Simulation summary

| crystal | space group | theory | elastic constant C44 [GPa] | Poisson's ratio (Hill average) | longitudinal speed of sound in a polycrystal [km/s] | transverse speed of sound in a polycrystal [km/s] | elastic Debye temperature [K] |
|---|---|---|---|---|---|---|---|
| Sr$_4$MgSe$_5$ | I4/mmm, #139 | MACE-MPA-0 (machine-learned potential) | 23.75 | 0.236 | 4.408 | 2.591 | 276.7 |
| HgCd3Se2Te2 | P3m1 | PET-MAD-S 1.6+D3(BJ) (machine-learned potential) | 11.38 | 0.360 | 3.158 | 1.478 | 156.9 |